r2SCAN+rVV10 gives AlSnTe3 in P-31m (on the lattice of AlGeTe3) a computed Eg (direct) of 0.815 eV.
GFN1-xTB (tight binding) predicts that B8 aluminium phosphide (under 2 GPa pressure) has a lowest zone-centre optic mode frequency (negative when imaginary) of 163.1 cm⁻¹.
SCAN gives orthorhombic Al2Ga2N2AsSb in Pmm2 (remark: doubtful: it includes the strain energy of another functional's geometry) an E_f of -0.36 eV/atom.
DFT (PBEsol) predicts that tetragonal Hf3MoRu2 in P4/mmm has an incompressibility of 199 GPa.